1. RhBi₂ (space group P-1, #2): r2SCAN+rVV10 E_f -0.2 eV atom⁻¹
2. AlSnTaO₆ (space group P321, #150): r2SCAN+rVV10 E_f -2.8 eV atom⁻¹
3. ScMg₃Pd₄BiTe₃ (space group P-43m, #215): r2SCAN+rVV10 E_f -0.8 eV atom⁻¹
4. BaCoP₂O₇ (space group P-1, #2): r2SCAN+U E_f -2.6 eV atom⁻¹
5. BiTiO3 (space group P-1): r2SCAN+U+rVV10 E_f -2.4 eV atom⁻¹
6. Sc₂FeCoRu₂Sb₂ (space group P-4m2, #115): r2SCAN E_f -0.4 eV atom⁻¹
7. Zn2MoO5 (space group Pnma): r2SCAN E_f -1.9 eV atom⁻¹
8. fluorite-type lanthanum dihydride (space group Fm-3m, #225): r2SCAN E_f -0.7 eV atom⁻¹ [experimental value: formation enthalpy = -48.3 kcal/mol, or -0.698 eV/atom (298 K)]
9. Nb₆Mn₆ZnGaSi₄ (space group Pmm2, #25): r2SCAN E_f -0.5 eV atom⁻¹
10. CrAsS (space group Pmn21): r2SCAN E_f -0.6 eV atom⁻¹
11. Cu₃VO₆ (space group P-1, #2): r2SCAN E_f -1.3 eV atom⁻¹
12. YSn2S3Cl (space group Cm): r2SCAN+rVV10 E_f -1.3 eV atom⁻¹